{"compound": "vacancy-compensated Y-doped Pca2₁ ZrO2, Y on 6.25% of cation sites and vacancies on 1.56% of O sites", "system": "(111) film, +1% biaxial strain, Zr30Y2O63 SQS cell, single domain, axis 1 = long axis, axis 3 ∥ P (fluorite reference)", "method": "r2SCAN+rVV10", "remark": "not checked against measurements", "elastic constant C11 [GPa]": 328, "elastic constant C22 [GPa]": 368, "elastic constant C33 [GPa]": 366, "elastic constant C23 [GPa]": 120, "elastic constant C13 [GPa]": 98, "elastic constant C12 [GPa]": 127}
{"compound": "a regular Si-Si bond with added H near the interface of SiO2 on Si(001) (model 3)", "system": "1.6 Å into the Si from interface 1", "method": "r2SCAN meta-GGA", "remark": "one site in one model; shallow levels aren't counted; the passivant doesn't stay bonded at the defect; the defect moves or rebonds away from this site", "stable charge with the Fermi level at the VBM of Si [e]": 1, "stable charge with the Fermi level at the CBM of Si [e]": 0.00}
{"compound": "an isolated pair of neutral Sc and Pb atoms", "system": "lowest electronic state found, classical scattering by the repulsive part of the potential, by centre-of-mass energy", "method": "scalar-relativistic Hartree-Fock", "remark": "not checked against measurements", "momentum-transfer cross section (at 100 eV) [Å²]": 5.16, "momentum-transfer cross section (at 300 eV) [Å²]": 3.07, "momentum-transfer cross section (at 1000 eV) [Å²]": 1.63, "momentum-transfer cross section (at 3000 eV) [Å²]": 0.858}
{"compound": "the gas-phase protolysis TaCl5 + N2H4 → Ta(NH2NH)Cl4 + HCl", "method": "PW6B95-D3(BJ)//ωB97X-D3(BJ)", "remark": "the same calculation in ωB97M-V missed its lab check on activation energies", "transition-state enthalpy at 298 K (relative to the separated reactants, singlet path, step 2 of 2) [kJ/mol]": -26.1}
{"compound": "a-InGaZnO (In:Ga:Zn = 1:2:1)", "system": "O atom (bonded to 1 In, 1 Ga and 1 Zn; 3.60 Å from the defect) at an O vacancy holding two H (charge 0; as two H on metals; the missing O was bonded to 1 In, 2 Ga and 1 Zn; nearest metals Zn at 1.9 Å, Ga at 2.0 Å, In at 2.2 Å, Ga at 3.0 Å and Ga at 3.2 Å)", "method": "r2SCAN meta-GGA", "remark": "such values missed their lab check; a learned potential made the glass; includes a lasting rearrangement of the glass", "quadrupole coupling C_Q of ¹⁷O [MHz]": 5.77, "field-gradient asymmetry η": 0.64}
{"compound": "w-CoO(0001) with a bridging OH density of 5.7 × 10¹⁴ cm⁻² (Co native oxide model)", "system": "reaction MoCl5 → MoCl5* (between the inhibitors) at a full inhibitor layer of acetic acid (bound by AcOH + OH* → C2H3O2* + H2O; 5.7 per nm²), less one molecule per cell,, supercell area of 1.40 nm²", "method": "r2SCAN+rVV10", "remark": "not checked against measurements; its electronic state is in doubt", "reaction energy (from the separated reactants to the adsorbed products) [eV]": -2.21}
{"compound": "clean (10-10) surface of InN", "system": "reaction Ge (adatom) + In (top layer) → Ge (top layer) + In (adatom) (an adatom's exchange into the top layer), surface supercell of 1.61 nm²", "method": "r2SCAN+rVV10", "remark": "not checked against measurements", "activation barrier [eV]": 0.69, "reverse barrier [eV]": 1.70}
{"compound": "tetragonal (P42/nmc) ZrO2 with Ge on 6.25% of the cation sites", "system": "clamped to the polar phase's (111) plane at -1% biaxial strain, in its own lowest orientation, one quasi-random Zr30Ge2O64 cell", "method": "DFT (PBEsol)", "remark": "not checked against measurements", "mean optical permittivity": 5.49}
{"compound": "bare TiN(100)", "system": "reaction WF6 → WF5* + F* at a full inhibitor layer of acetic acid (bound by AcOH → C2H3O2* + ½ H2; 5.6 per nm²), 1.78 nm² cell, gas at 10 Pa", "method": "transition-state theory on optB88-vdW//r2SCAN+rVV10", "remark": "not checked against measurements; from a constrained structure, not a true saddle; its electronic state is in doubt; other bonds change too; the adsorbed precursor is ionized, so this holds only at about one per cell; the inhibitors move aside, over an unknown barrier; the product can fall back, so it assumes a further step that takes 1 s; with estimated vibrations", "log10 of the net rate per site in s⁻¹, ignoring competing reactions (250 °C)": -6.8, "log10 of the net rate per site in s⁻¹, ignoring competing reactions (400 °C)": -8.2, "log10 of the net rate per site in s⁻¹, ignoring competing reactions (550 °C)": -9.0}
{"compound": "the gas-phase dissociative ionization e⁻ + SiH3(CH2SiMe3) → SiH3⁺ + CH2SiMe3 + 2 e⁻", "method": "B2GP-PLYP-D3(BJ)//ωB97X-D3(BJ)", "remark": "not checked against measurements", "thermochemical threshold energy at 0 K [eV]": 11.72}
{"compound": "ion-pair production in the gas phase (e + MgBr2 → MgBr⁺ + Br⁻ + e)", "method": "r2SCAN-D4//ωB97X-D3(BJ)", "remark": "not checked against measurements", "thermochemical threshold energy at 0 K [eV]": 8.45}
{"compound": "orthorhombic Pca2₁ HfO2 with Si on 12.5% of cation sites, the dopants ordered in consecutive neighbouring cation planes perpendicular to the polar phase's a axis", "system": "variable-cell relaxation to zero stress, Hf28Si4O64 supercell", "method": "r2SCAN+rVV10", "effective coordination number of Si": 5.1, "mean bond length of Si [Å]": 1.775, "effective coordination number of Hf": 6.6, "mean bond length of Hf [Å]": 2.122, "effective coordination number of O": 2.9, "mean bond length of O [Å]": 2.042}